Computed values

## O$_{2}$ on the unpassivated (111) face of bixbyite-phase Y$_{2}$O$_{3}$, coverage 0.52 per nm², intact
RPBE-D3//r²SCAN+rVV10 results
remark: not checked against measurements
adsorption energy, negative when adsorption is favourable: -0.18 eV